[rVV10] MnCl3 (space group P3212) (remark: not the ground state; doubtful: the cells may differ in a second way, such as a distortion that only some of them made, so their differences needn't come from the stated change): volume = 23.2 Å³/atom